Simulation summary

crystal & case & theory & remark & result \\
\hline
Al(Me-amd)(C2H5)2 adsorbed on Al-terminated θ-CuAl2(001) & Me-amd: N,N'-dimethylacetamidinate & detailed balance with unit sticking on r²SCAN+rVV10//rev-vdW-DF2 & the same calculation in rev-vdW-DF2 missed its lab check on binding energies & log10 of the desorption rate constant in s⁻¹ (200 °C) 0.8 \\
AlCp adsorbed on Al/Ru-terminated RuAl(110) & - & detailed balance with unit sticking on r²SCAN+rVV10//rev-vdW-DF2 & the same calculation in rev-vdW-DF2 missed its lab check on binding energies; an adsorbate's ring lies on the surface, and has nearly left its metal; the slab's lower magnetic state isn't used & log10 of the desorption rate constant in s⁻¹ (200 °C) -17.3; log10 of the desorption rate constant in s⁻¹ (300 °C) -11.2; log10 of the desorption rate constant in s⁻¹ (400 °C) -6.9 \\